First-principles data

At the r2SCAN level, an O atom (bonded to 2 Ga and 1 Zn; 3.95 Å from the defect) at interstitial H (charge -1; as a hydroxyl; nearest metals Zn at 2.4 Å, Ga at 2.5 Å, In at 2.6 Å, In at 2.7 Å and Zn at 3.0 Å) in a-InGaZnO4 (cooling rate 3 K/ps) (remark: such values missed their lab check; a learned potential made the glass; it may ionize in a larger cell; metals trap two of the electrons, and in HSE06 such forms are almost never as stable as charge +1; includes a lasting rearrangement of the glass) shows a NQCC C_Q for ¹⁷O of 4.82 MHz and a η_Q of 0.77.